DFT results

At the LDA level, trigonal Bi<sub>2</sub>SbS<sub>3</sub> (space group P-3m1) (external pressure of 0.5 GPa) (remark: doubtful) shows a density of states at the Fermi level of 0.517 states/eV per atom.
At the PBEsol level, Heusler MgNi2In (space group Fm-3m) shows a density of states at the Fermi level of 0.598 states/eV per atom and a mean magnitude of the group velocity on the Fermi surface of 5.902 10⁵ m/s.